First-principles data

With r²SCAN, we obtain for ZrRuIr2(212) surface [#123] a surface energy σ of 2.63 J/m^2.
Calculations on Zr15GeO32 [#121] with r²SCAN yield a B0 of 132 GPa.
Calculations on delta′-Ti2N(101) surface with GGA-PBEsol yield a surface energy σ of 2.68 J/m^2.
Calculations on YZnPO [#166] with r²SCAN yield a modulus of rigidity of 62 GPa and an elastic modulus of 156 GPa.
Calculations on AcSBr [#62] with r²SCAN+rVV10 yield a net magnetization of 0.00 μB/atom.
With r²SCAN, we obtain for Zn17Hf18N36 [P3m1] a calculated band gap Eg of 0.00 eV.
Calculations on Ca3Al2Te2O12 [#142] with r²SCAN yield a D_calc of 4.29 g/cm³, a formation energy with respect to competing phases of 40 meV/atom and a cohesive energy Ec of 5.21 eV/atom.
Calculations on Ga32As31(110) surface [#215] with r²SCAN+rVV10 yield a surface energy σ of 0.78 J/m^2.